Calculated properties

At the r2SCAN level, a periodically ordered alloy containing 1 Sn_Si per 8 Si lattice sites in Si in Fd3̄m (neutral Si7Sn cell of symmetry P-43m, in shear on (111) along [11-2], other stresses relaxed) shows a length of the most stretched Si–Sn bond at 0% shear strain of 2.529 Å, a length of the most stretched Si–Sn bond at 1.4% shear strain of 2.529 Å, a length of the most stretched Si–Sn bond at 3.5% shear strain of 2.530 Å, a length of the most stretched Si–Sn bond at 7% shear strain of 2.534 Å, a length of the most stretched Si–Sn bond at 10.5% shear strain of 2.540 Å and a length of the most stretched Si–Sn bond at 14% shear strain of 2.547 Å.